Simulation summary

At the r²SCAN ΔSCF on r²SCAN+rVV10 geometries level, an O atom (bonded to H and C; donating an H bond to F) of intact adsorbed EtCOOH on F-terminated m-HfO2(-111) (18.3 F nm⁻²) (coverage 0.76 per nm²) (remark: its lab check passed, but had no case like this; the surface is metastable, as it has a lower form; a bond of the surface opens) shows an O 1s core ionization energy (relative to the vacuum level of the surface with no adsorbate, calibrated using one experimental peak) of 540.42 eV, an O 1s core-level shift with respect to the substrate line of 2.58 eV, an O 1s CLS in the initial-state approximation, relative to the substrate peak of 0.95 eV and a final-state component of the O 1s CLS (referenced to the substrate line) of 1.63 eV.
According to HSE06 ΔSCF on r²SCAN+rVV10 geometries, an O atom (in Cl2HOSi; bonded to H and Si; donating an H bond to O) of the adsorbed product of the step O-SiCl3* + H2O → O-SiCl2(OH)* + HCl (earlier: SiCl4 binds at O-H and loses Cl as HCl) on non-crystalline InGaZnO4 carrying 6.9 OH per nm² of surface (coverage 0.86 per nm²) (remark: its lab check passed, but had no case like this; one small patch, and a learned potential made the glass; the surface is metastable, as it has a lower form; the product may have lower forms) has an O 1s core ionization energy (relative to the vacuum level of the surface with no adsorbate, calibrated using one experimental peak) of 536.87 eV and an O 1s core-level shift with respect to the substrate line of 2.33 eV.
At the PBEsol ΔSCF on r²SCAN+rVV10 geometries level, an O atom (bonded to C, and to Ru of the surface; one of 2 alike) of intact adsorbed dicobalt hexacarbonyl tert-butylacetylene on bare RuAl(110) (coverage 1.00 per nm²) (remark: its lab check passed, but had no case like this; partly dissociated, with a bond stretched by over 18%; at best metastable, as a reacted form is lower) shows a BE(O 1s) relative to the Fermi edge with single-line experimental calibration of 530.97 eV.
At the PBEsol ΔSCF on r²SCAN+rVV10 geometries level, a surface O atom (bonded to Si, and to Hf of the adsorbate; 0.4 Å below the adsorbate-free surface's top heavy atom) beside the adsorbed product of the step O-Hf(C5H5)(NMe2)2* + N2H4 → O-Hf(C5H5)(NMe2)(NHNH2)* + HNMe2 (earlier: HfCp(NMe2)3 binds at O-H and loses NMe2 as HNMe2) on α-cristobalite SiO2(101) with 4.9 Q³ silanols/nm² (coverage 0.61 per nm²) (remark: its lab check passed, but had no case like this; the product may have lower forms) shows an O 1s core ionization energy (relative to the vacuum level of the surface with no adsorbate, calibrated using one experimental peak) of 536.53 eV and an O 1s core-level shift with respect to the substrate line of -1.41 eV.
At the r²SCAN ΔSCF on r²SCAN+rVV10 geometries level, an O atom (in C4H13N2OZr; bonded to H and Zr; accepting an H bond from O) of the adsorbed product of the step O-Zr(NMe2)3* + H2O → O-Zr(NMe2)2(OH)* + HNMe2 (earlier: Zr(NMe2)4 binds at O-H and loses NMe2 as HNMe2) on hydroxylated hexagonal La2O3(0001) surface at a coverage of 10.0 OH nm⁻² (coverage 0.83 per nm²) (remark: its lab check passed, but had no case like this; one of several forms of this termination; the surface is metastable, as it has a lower form; the product may have lower forms; a little less sure, as it converged slowly) shows an O 1s core ionization energy (relative to the vacuum level of the surface with no adsorbate, calibrated using one experimental peak) of 534.29 eV.
At the HSE06 ΔSCF on r²SCAN+rVV10 geometries level, a surface O atom (bonded to Zn, and to Si of the adsorbate; accepting an H bond from O; 0.6 Å above the adsorbate-free surface's top heavy atom) beside reacted SiHCl3 (split into Cl2HSi (on O) and Cl (on Zn)) on hydroxylated (0001) surface of wurtzite ZnO with 5.6 bridging OH groups per nm² (coverage 0.92 per nm²) (remark: its lab check passed, but had no case like this; the slab has an unscreened polarization field; the slab's own field lowers the top's lines by roughly 0.2 eV against the substrate's; other products may be lower) shows an O 1s core ionization energy (relative to the vacuum level of the surface with no adsorbate, calibrated using one experimental peak) of 534.09 eV and an O 1s core-level shift with respect to the substrate line of 0.98 eV.
At the PBEsol ΔSCF on r²SCAN+rVV10 geometries level, a surface O atom (bonded to H and 2 Zr; donating an H bond to O; 0.3 Å below the adsorbate-free surface's top heavy atom) beside intact adsorbed SiMe3(OEt) on hydroxylated (-111) surface of monoclinic ZrO2 with 4.5 bridging OH groups per nm² (coverage 0.75 per nm²) (remark: its lab check passed, but had no case like this; a bond of the surface opens) shows an O 1s core ionization energy (relative to the vacuum level of the surface with no adsorbate, calibrated using one experimental peak) of 535.57 eV and an O 1s core-level shift with respect to the substrate line of 0.74 eV.
According to PBEsol ΔSCF on r²SCAN+rVV10 geometries, an O atom (bonded to Si and Ge of the surface) of reacted O3 (split into 2 × O (on Si) and O (on Ge and Si)) on Cl-terminated Si0.5Ge0.5(100)-(2×1) (one Cl per dimer atom) (coverage 0.82 per nm²) (remark: one random arrangement of the alloy; other products may be lower) has an O 1s core ionization energy (relative to the vacuum level of the surface with no adsorbate, calibrated using one experimental peak) of 536.59 eV.